At the DFT-r2SCAN level, Co6MoTa (space group Amm2, #38) (remark: doubtful) shows a magnetic moment per atom of 0.36 μB per atom.

At the DFT-HSE06 level, a nanosheet of MoSTe (space group P-3m1, #164) (layer number N = 1) shows a calculated min. direct gap of 2.083 eV.

At the PET-OMat-S+D3(BJ) (machine-learned potential) level, V_In⁰ (site 1 of 4) in ordered InTe0.5Se0.25S0.25 (space group P3m1, #156) (vs. pure elements, 32 atoms/cell) shows a formation energy of 2.53 eV.

According to DFT (LDA), Au_Pt (6-fold site) in jacutingaite (HgPt2Se3) (8.33% Au-doped) has an electronic DOS in a window of about ±0.4 eV centered on the Fermi energy of 0.191 states/eV per atom.

At the DFT-PBEsol level, the (110) In2CuAu3 surface (space group P4mm, #99) (7.5 Å thick film) shows an electron work function of 4.57 eV.

According to DFT-PBEsol, ordered In0.75Al0.25P0.75Sb0.25 (space group Aem2, #39) (remark: doubtful: the gap is so narrow that the bands may be inverted) has an electron band mass of 0.06 mₑ.

According to DFT-PBEsol, the (110) surface of Hf2ReZn (space group Fm-3m) (9.2 Å film) has an electron work function of 4.36 eV.

At the DFT-PBE level, the (001) surface of AgTcO4 (space group I41/a) (11.1 Å film) shows a calculated bandgap energy of 1.60 eV.

At the AM05 level, a (100) film of Ga2O3 (about 12 Å thick, with Al for the outermost Ga) shows an electron affinity of 4.43 eV.

According to DFT-PBE, Ta_Zr in ordered Hf0.2Zr0.4Ti0.4N (space group C2/m, #12) (25% Ta-doped) has an electronic DOS in a window of about ±0.4 eV centered on the Fermi energy of 0.408 states/eV per atom.

At the DFT-PBEsol level, the (010) NbZr2N3 surface (space group Immm, #71) (6.8 Å thick film) (remark: doubtful) shows an electronic DOS in a window of about ±0.2 eV centered on the Fermi energy of 0.304 states/eV per atom.

According to DFT-PBE, V_C⁰ (site 2 of 3) in ordered Si1.5Ge0.5C (space group Pmm2, #25) (24-atom host supercell) has an electronic DOS in a window of about ±0.4 eV centered on the Fermi energy of 0.188 states/eV per atom.